Calculated properties

Task: estimate the DD-PBE0 on HSE06 geometries result for a substitutional Mo dopant in C (space group Fd-3m, No. 227) (charge 0, spin 1, about Td symmetry, nucleus: C with 4 C at 1.54 Å, 3.57 Å from the atom with the most spin, mean of 6 alike).
Answer: A_iso(¹³C) 0.02 MHz, anisotropic ¹³C HFC A_aniso (A∥ = A_iso + 2A_aniso) 0.45 MHz and Voronoi atomic spin population ρ 0.000 electrons

Q: What does PBEsol on HSE06 geometries give for the Cl–Ga complex (Cl_C–Ga_Si) in 4H-SiC (4H polytype, charge -1, spin 1/2, on the hexagonal site of C and the hexagonal site of Si, about C1 symmetry, nucleus: C with 4 Si at 1.83 to 1.89 Å, 1.83 Å from the atom with the most spin)?
A: The A_iso(¹³C) is 17.6 MHz, the anisotropic ¹³C HFC A_aniso (A∥ = A_iso + 2A_aniso) is 2.43 MHz and the Voronoi atomic spin population ρ is 0.030 electrons.